First-principles data

We ran r²SCAN on an O atom (bonded to 3 Ga; 3.82 Å from the defect) at an O vacancy holding two H (charge +2; as one H on metal and a hydroxyl; the missing O was bonded to 2 In and 1 Zn; nearest metals In at 2.0 Å, In at 2.3 Å, Zn at 2.7 Å, Ga at 3.4 Å and Ga at 3.6 Å) in amorphous InGaZnO4 (remark: not checked against measurements; a learned potential made the glass; the structure isn't a minimum in HSE06; without the cell's charged background, about 0.2 eV higher per unit of positive charge; with the core hole its sign may differ) and found that its initial-state contribution to the O 1s binding energy shift from the average over O atoms in the defect-free film is 0.27 eV and its change in the atom's initial-state O 1s binding energy on introducing the defect is 0.22 eV. When an O atom (bonded to 1 In and 2 Ga; 2.95 Å from the defect) at an O vacancy holding one H (charge -1; as H on metal; the missing O was bonded to 3 Ga and 1 Zn; nearest metals Ga at 2.0 Å, Ga at 2.2 Å, Ga at 2.4 Å, Zn at 2.4 Å and Ga at 3.0 Å) in amorphous indium gallium zinc oxide with an atomic ratio of In:Ga:Zn = 1:3:2 is calculated with r²SCAN (remark: not checked against measurements; a learned potential made the glass; it may ionize in a larger cell; metals trap two of the electrons, and in HSE06 such forms are almost never as stable as charge +1; includes a lasting rearrangement of the glass; without the cell's charged background, about 0.2 eV higher per unit of positive charge; with the core hole its sign may differ), the initial-state contribution to the O 1s binding energy shift from the average over O atoms in the defect-free film is 0.11 eV and the change in the atom's initial-state O 1s binding energy on introducing the defect is -0.15 eV. When an O atom (bonded to 2 In and 1 Ga; 3.76 Å from the defect) at interstitial H (charge +1; as a hydroxyl; nearest metals Ga at 2.5 Å, In at 2.5 Å, In at 2.5 Å, Zn at 2.7 Å and In at 3.3 Å) in amorphous indium gallium zinc oxide with an atomic ratio of In:Ga:Zn = 4:1:1 is calculated with r²SCAN (remark: not checked against measurements; a learned potential made the glass; without the cell's charged background, about 0.2 eV higher per unit of positive charge; with the core hole its sign may differ), the initial-state contribution to the O 1s binding energy shift from the average over O atoms in the defect-free film is 0.20 eV and the change in the atom's initial-state O 1s binding energy on introducing the defect is 0.03 eV. When an O atom (bonded to 2 In and 1 Ga; 2.16 Å from the defect) at interstitial H (charge +1; as a hydroxyl; nearest metals Zn at 2.6 Å, In at 2.6 Å, In at 2.6 Å, Zn at 3.0 Å and Ga at 3.0 Å) in amorphous indium gallium zinc oxide with an atomic ratio of In:Ga:Zn = 2:1:1 is calculated with r²SCAN (remark: not checked against measurements; a learned potential made the glass; without the cell's charged background, about 0.2 eV higher per unit of positive charge; with the core hole its sign may differ), the initial-state contribution to the O 1s binding energy shift from the average over O atoms in the defect-free film is 0.02 eV and the change in the atom's initial-state O 1s binding energy on introducing the defect is 0.24 eV. When an O atom (bonded to 2 In and 2 Zn; 3.37 Å from the defect) at interstitial H (charge +1; as a hydroxyl; nearest metals Zn at 2.5 Å, In at 2.6 Å, In at 2.6 Å, Zn at 2.6 Å and Zn at 2.9 Å) in amorphous In-Zn oxide (In:Zn = 1:1) is calculated with r²SCAN (remark: not checked against measurements; a learned potential made the glass; includes a lasting rearrangement of the glass; without the cell's charged background, about 0.2 eV higher per unit of positive charge; with the core hole its sign may differ), the initial-state contribution to the O 1s binding energy shift from the average over O atoms in the defect-free film is 0.36 eV and the change in the atom's initial-state O 1s binding energy on introducing the defect is -0.02 eV. When an O atom (bonded to 3 In and 1 Zn; 2.77 Å from the defect) at an O vacancy (charge +2; the missing O was bonded to 3 In and 1 Ga; nearest metals In at 2.1 Å, In at 2.5 Å, In at 2.5 Å, Ga at 2.8 Å and Ga at 3.7 Å) in amorphous indium gallium zinc oxide with an atomic ratio of In:Ga:Zn = 3:2:1 is calculated with r²SCAN (remark: not checked against measurements; a learned potential made the glass; without the cell's charged background, about 0.2 eV higher per unit of positive charge; with the core hole its sign may differ), the initial-state contribution to the O 1s binding energy shift from the average over O atoms in the defect-free film is -0.03 eV and the change in the atom's initial-state O 1s binding energy on introducing the defect is 0.01 eV. We ran r²SCAN on an O atom (bonded to 3 Ga; 3.35 Å from the defect) at interstitial H (charge +1; as a hydroxyl; nearest metals Ga at 2.3 Å, Ga at 2.3 Å, Ga at 2.5 Å, Ga at 2.9 Å and In at 3.2 Å) in a-InGaO (In:Ga = 1:1) (remark: not checked against measurements; a learned potential made the glass; without the cell's charged background, about 0.2 eV higher per unit of positive charge; with the core hole its sign may differ) and found that its initial-state contribution to the O 1s binding energy shift from the average over O atoms in the defect-free film is -0.07 eV and its change in the atom's initial-state O 1s binding energy on introducing the defect is 0.10 eV. We ran r²SCAN on an O atom (neighbours Zn at 2.02 Å (which has 4 O), Zn at 2.04 Å (4 O), In at 2.12 Å (5 O), Zn at 2.21 Å (5 O); 2.69 Å from the defect) at an O vacancy (charge +2; the missing O was bonded to 2 In and 1 Zn; nearest metals Zn at 2.1 Å, In at 2.2 Å, In at 2.3 Å, In at 3.3 Å and Zn at 3.5 Å) in amorphous indium gallium zinc oxide with an atomic ratio of In:Ga:Zn = 2:1:3 (remark: not checked against measurements; a learned potential made the glass; without the cell's charged background, about 0.2 eV higher per unit of positive charge; with the core hole its sign may differ) and found that its initial-state contribution to the O 1s binding energy shift from the average over O atoms in the defect-free film is 0.33 eV and its change in the atom's initial-state O 1s binding energy on introducing the defect is 0.57 eV. We ran r²SCAN on an O atom (bonded to 1 In, 1 Ga and 2 Zn; 3.76 Å from the defect) at an O vacancy (charge +2; the missing O was bonded to 1 In and 2 Ga; nearest metals In at 1.8 Å, Ga at 2.1 Å, Ga at 2.9 Å, Zn at 3.2 Å and Ga at 3.3 Å) in amorphous In-Ga-Zn oxide (In:Ga:Zn = 1:2:1) (remark: not checked against measurements; a learned potential made the glass; without the cell's charged background, about 0.2 eV higher per unit of positive charge; with the core hole its sign may differ) and found that its initial-state contribution to the O 1s binding energy shift from the average over O atoms in the defect-free film is 0.53 eV and its change in the atom's initial-state O 1s binding energy on introducing the defect is 0.09 eV. We ran r²SCAN on an O atom (bonded to 1 In and 3 Zn; 3.49 Å from the defect) at an O vacancy holding one H (charge -1; as H on metal; the missing O was bonded to 1 Ga and 2 Zn; nearest metals Zn at 1.6 Å, Zn at 1.9 Å, Ga at 2.0 Å, Zn at 2.9 Å and Ga at 3.3 Å) in amorphous In-Ga-Zn oxide (In:Ga:Zn = 1:1:2) (remark: not checked against measurements; a learned potential made the glass; it may ionize in a larger cell; metals trap two of the electrons, and in HSE06 such forms are almost never as stable as charge +1; without the cell's charged background, about 0.2 eV higher per unit of positive charge; with the core hole its sign may differ) and found that its initial-state contribution to the O 1s binding energy shift from the average over O atoms in the defect-free film is -0.47 eV and its change in the atom's initial-state O 1s binding energy on introducing the defect is -0.26 eV. We ran r²SCAN on an O atom (bonded to 2 In, 1 Ga and 1 Zn; 3.42 Å from the defect) at an O vacancy (charge 0; the missing O was bonded to 3 In; nearest metals In at 1.6 Å, In at 2.0 Å, In at 2.2 Å, Ga at 3.0 Å and Zn at 3.2 Å) in amorphous In-Ga-Zn oxide (In:Ga:Zn = 4:2:3) (remark: not checked against measurements; a learned potential made the glass; with the core hole its sign may differ) and found that its initial-state contribution to the O 1s binding energy shift from the average over O atoms in the defect-free film is 0.06 eV and its change in the atom's initial-state O 1s binding energy on introducing the defect is 0.17 eV. We ran r²SCAN on an O atom (bonded to 1 Ga and 3 Zn; 2.99 Å from the defect) at an O vacancy (charge 0; the missing O was bonded to 1 Ga and 3 Zn; nearest metals Ga at 1.6 Å, Zn at 1.6 Å, Zn at 1.9 Å, Zn at 2.5 Å and Zn at 3.3 Å) in amorphous In-Ga-Zn oxide (In:Ga:Zn = 1:3:6) (remark: not checked against measurements; a learned potential made the glass; with the core hole its sign may differ) and found that its initial-state contribution to the O 1s binding energy shift from the average over O atoms in the defect-free film is 0.00 eV and its change in the atom's initial-state O 1s binding energy on introducing the defect is 0.01 eV. We ran r²SCAN on an O atom (of a hydroxyl; neighbours Ga at 1.87 Å (which has 4 O), Ga at 2.05 Å (5 O); H at 0.997 Å; 1.0 Å from the defect) at interstitial H (charge +1; as a hydroxyl; nearest metals Ga at 2.2 Å, Ga at 2.5 Å, Ga at 2.7 Å, In at 2.8 Å and Ga at 3.3 Å) in amorphous indium gallium zinc oxide with an atomic ratio of In:Ga:Zn = 2:2:1 (remark: not checked against measurements; a learned potential made the glass; without the cell's charged background, about 0.2 eV higher per unit of positive charge; with the core hole its sign may differ) and found that its initial-state contribution to the O 1s binding energy shift from the average over O atoms in the defect-free film is 0.61 eV and its change in the atom's initial-state O 1s binding energy on introducing the defect is 1.15 eV. We ran r²SCAN on an O atom (bonded to 3 In; 3.85 Å from the defect) at an O vacancy holding one H (charge +1; as H on metal; the missing O was bonded to 3 In; nearest metals In at 1.9 Å, In at 2.0 Å, In at 2.9 Å, In at 3.6 Å and In at 3.7 Å) in amorphous In2O3 (remark: not checked against measurements; a learned potential made the glass; without the cell's charged background, about 0.2 eV higher per unit of positive charge; with the core hole its sign may differ) and found that its initial-state contribution to the O 1s binding energy shift from the average over O atoms in the defect-free film is 0.12 eV and its change in the atom's initial-state O 1s binding energy on introducing the defect is -0.01 eV.